Calculated properties

* Pb₂CGe (P3m1, #156): PET-MAD-S 1.6 (machine-learned potential) lowest ω_opt(Γ) (< 0 if imaginary) 20.44 cm^-1
* V3Al (P4/mmm): DFT (r2SCAN) near-Fermi-level density of states (DOS, window half-width ≈ 0.2 eV) 0.700 states/eV per atom, average band velocity magnitude at EF 3.012 10⁵ m/s, unscreened plasma energy averaged over polarisation directions 3.707 eV, Drude plasma frequency for light polarized in the basal plane 4.176 eV, ħω_p,c 2.517 eV, product of resistivity and electron mean free path, averaged over directions 12.44 10⁻¹⁶ Ω m²
* AgTi (Pmma, #51), under biaxial strain of -2.4% in the (010) plane: hybrid DFT (HSE06) (remark: doubtful) strain energy 9.901 meV/atom
* InCdPd₁₀ (C2/m, #12): TPSS (remark: doubtful: it includes the strain energy of another functional's geometry) enthalpy of formation -0.26 eV per atom
* IrLaGeN (P4/nmm, #129): PET-OMat-S (machine-learned potential) volume 17.8 A^3/atom
* Pb5HgSe3Te3 (P3m1): DFT (LDA) (remark: doubtful: the gap is so narrow that the bands may be inverted) direction-averaged hole mass mh (harmonic mean) 0.335 m0
* BiSb₃S₆ (Cm, #8), under 1.5 GPa: rVV10 volume strain εV -4.457 %
* eta-Sn₄Au (Ccce, #68), uniaxial strain ε = -1.6% along [001]: DFT (r2SCAN) (remark: without LO-TO splitting) highest optical phonon frequency at Γ 138 cm^-1
* Al₃CuNiPt (P4mm, #99): AM05 near-Fermi-level density of states (DOS, window half-width ≈ 0.2 eV) 0.311 states/eV per atom
* RhNbBaAs₂ (I4̄m2, #119): MACE-MPA-0 (machine-learned potential) elastic tensor component C44 26.32 GPa, Poisson's ratio (Voigt–Reuss–Hill average) 0.350, longitudinal sound velocity vl (polycrystalline) 4.111 km/s, S-wave velocity of the polycrystalline material 1.976 km/s, Debye temperature derived from elastic moduli 231.3 K
* Pb₂SeTe (I4̄2d, #122): hybrid DFT (HSE06) volume 44.1 A^3/atom
* MoCu3 (P63/mmc), on the lattice of MoIr3: DFT (PBEsol) electron-phonon resistivity at 300 K 76.9 μΩ-cm
* MgZnSe2 (Pmn21): SevenNet-0 (machine-learned potential) volume 26.4 A^3/atom
* In₄ScLuS₈ (C2/m, #12), under biaxial strain of -1% in the (010) plane: DFT (r2SCAN) (remark: without LO-TO splitting) highest optical phonon frequency at Γ 300 cm^-1
* V₂TiCN₂ (P3̄m1, #164): DFT (PBEsol) near-Fermi-level density of states (DOS, window half-width ≈ 0.2 eV) 0.602 states/eV per atom, arithmetic mean of the Voigt and Reuss shear moduli 206.1 GPa, isotropic Young's modulus in the Voigt–Reuss–Hill (VRH) scheme 509.0 GPa, elastic tensor component C11 579.7 GPa, elastic tensor component C12 166.8 GPa, elastic tensor component C13 209.0 GPa
* Zn₄Mg₃O₇ (R3m, #160): r²SCAN+D3(BJ)-ATM direction-averaged hole mass mh (harmonic mean) 0.951 m0
* NiRuBaGe₂ (I4̄m2, #119): SevenNet-0 (machine-learned potential) (remark: doubtful: it relaxed to a cell whose proportions differ from the given one's by over 8%) arithmetic mean of the Voigt and Reuss shear moduli 21.99 GPa, isotropic Young's modulus in the Voigt–Reuss–Hill (VRH) scheme 58.61 GPa, elastic tensor component C11 105.0 GPa, elastic tensor component C12 44.97 GPa, elastic tensor component C13 47.44 GPa, elastic tensor component C33 59.41 GPa
* Pd₂B (Pnnm, #58), uniaxial strain ε = -1% along [001]: DFT (LDA) near-Fermi-level density of states (DOS, window half-width ≈ 0.2 eV) 0.272 states/eV per atom
* BiTaO₅ (C2/c, #15): TM electron effective mass 1.13 m0
* wurtzite GaN (P63mc): GW (G0W0@r²SCAN) calculated energy band gap 3.18 eV [expt.: band gap = 3.4 eV (bulk)]
* Cu₈Mn (I4/mmm, #139): DFT (PBEsol) (remark: not the ground state; without LO-TO splitting) highest optical phonon frequency at Γ 247 cm^-1
* MoSi2-type AlAu₂ (I4/mmm, #139), under biaxial strain of +2% in the (110) plane: mBEEF (remark: doubtful) strain energy 7.565 meV/atom
* SnCuSb (P3m1, #156): hybrid DFT (HSE06) (remark: doubtful: it relaxed to a cell whose proportions differ from the given one's by over 8%) enthalpy of formation 0.09 eV per atom
* MgGeTe2 (R-3m): GLLB-SC (remark: doubtful) electron effective mass 0.22 m0